Computed values

Task: estimate the PET-OMAD-S (machine-learned potential) result for N substituting for C (site 6 of 6) in MoSi5C6 in Cm (1 in 18).
Answer: substitution energy E_sub -1.96 eV